diffusion Monte Carlo on cohesion (with LDA's fixed nodes) predicts that SiB12C2 [Cm, No. 8] has a cohesive energy by diffusion Monte Carlo of 6.21 eV per atom. DFT (r2SCAN) gives the strontium cobalt niobium nitride Sr3CoNbN4 [P212121, No. 19] a volume of 18 Å³/atom. DFT (r2SCAN) predicts that the scandium indium nitride ScInN2 [P-4m2, No. 115] has a volume of 15 Å³/atom. r²SCAN+rVV10 predicts that the copper cadmium aluminum telluride CuCdAlTe3 [P2221, No. 17] (ISPIN = 1) has a density of 5.52 g/cm³ and a cohesive energy of 3.21 eV/atom. r²SCAN+rVV10 gives Ni2Co3V3B9N9Cl16 [P3m1, No. 156] a bulk modulus of 54 GPa. DFT (r2SCAN) predicts that the cesium germanide CsGe [P-43n, No. 218] has a formation energy of -0.3 eV/atom. r²SCAN+U predicts that KMn3Fe2O8(OH)3 [P63/m, No. 176] has a magnetic moment of 0.0 μB/atom. r²SCAN+U predicts that CuRu2O6 [Immm] has a magnetic moment of 0.0 μB/atom. hybrid DFT (HSE06) gives Be3SiB2 [P42/nmc, No. 137] a theoretical least direct gap of 0.94 eV. r²SCAN+rVV10 predicts that Ni2SeS [P-6m2] has a density of 6.36 g/cm³, an energy above competing phases of 14 meV/atom and a cohesive energy of 4.32 eV/atom. DFT (r2SCAN) predicts that a (2 1 0) slab of lithium zinc iron sulfide LiZn2FeS4 [Pmc21, No. 26] has a work function of 6.0 eV. DFT (r2SCAN) predicts that the lithium platinum hydride LiPt2H6 [Fm-3m, No. 225] has a magnetic moment of 0.0 μB/atom. DFT (r2SCAN) gives the indium protactinium oxide InPaO4 [P2/c, No. 13] a density of 8.83 g/cm³, an energy above competing phases of 7 meV/atom and a cohesive energy of 6.36 eV/atom. a photovoltaic cell's simulation (drift-diffusion, with HSE06's gap and AMSET on r²SCAN's bands) predicts that Ir2Si3Te3 [R-3, No. 148] (light: 520, lifetime: 1, gap: HSE06, bands: semilocal) has a cell efficiency under the laser at 520 nm of 34.5 %, an open-circuit voltage under the laser at 520 nm of 1.00 V, a short-circuit current per watt under the laser at 520 nm of 416 mA/W and a fill factor under the laser at 520 nm of 83 %. r²SCAN+rVV10 gives In12P10S3 [Cmc21] a bulk modulus of 54 GPa. r²SCAN+U gives YBO3 [R-3c, No. 167] a formation energy of -3.4 eV/atom. r²SCAN+rVV10 gives BaHgSnTe4 [Ama2] (no spin) a volume of 38 Å³/atom. r²SCAN+U gives a (1 1 0) slab of lead manganese fluoride PbMn2F6 [Pmn21, No. 31] a surface energy of 0.4 J/m2. r²SCAN+U predicts that Cu8Cr4Ge7O24 [P2/m, No. 10] has a volume of 12 Å³/atom. DFT (r2SCAN) gives the aluminum molybdenum nitride AlMo2N5 [P3m1, No. 156] a volume of 10 Å³/atom. DFT (r2SCAN) predicts that CeOs2 [Fd-3m] has a bulk modulus of 221 GPa. r²SCAN+rVV10 predicts that the bismuth iridium oxide BiIr2O7 [Imma, No. 74] has a magnetic moment of 0.1 μB/atom. r²SCAN+rVV10 gives the zinc iron aluminum telluride Zn3Fe2Al4Te12 [Cm, No. 8] a formation energy of -0.4 eV/atom. DFT (r2SCAN) gives a (1 0 2) slab of scandium cobalt arsenide Sc3CoAs2 [Pnma, No. 62] (ISPIN = 1) a surface energy of 1.5 J/m2.